Simulation summary

formula	space group	case	method	remark	result
Pd4Co3Sn2	C2/m, monoclinic	-	PET-OMat-S (machine-learned potential)	-	formation energy -0.15 eV per atom
KGaSiS4	I-4, tetragonal	I-4 configuration, 33% heteroatomic pairs	hybrid DFT (HSE06)	-	computed band gap 3.74 eV
BiAs3Se6	P2_1/m, monoclinic	ε_biax = +0.75% in the (001) plane	hybrid DFT (HSE06)	-	longest distance from Bi to its first shell of neighbours 3.859 Å
Sc2GaF9	P-3m1, trigonal	-3.6% [0001] uniaxial strain	DFT (r2SCAN)	doubtful	hole mass (harmonic mean over directions) 3.149 m_e
Ti3Ru4Ni2Al3	P-3m1, trigonal	P-3m1 configuration, 33% heteroatomic pairs	OFR2	doubtful: it includes the strain energy of another functional's geometry	energy relative to the P-3m1 order with 67% unlike pairs -5.453 meV/atom
In3Al4P4As3	R3m, rhombohedral	-	hybrid DFT (HSE06)	-	computed band gap 1.36 eV
Ti5In3	P6_3/mcm, hexagonal	-	DFT-PBEsol	-	density of states within about 0.4 eV of the Fermi level 1.180 states/eV per atom
Ag5Au2	C2/m	-1% biaxial strain in the (100) plane	DFT (r2SCAN)	-	longest distance from Au to its first shell of neighbours 2.940 Å; strain normal to the (100) plane 1.409 %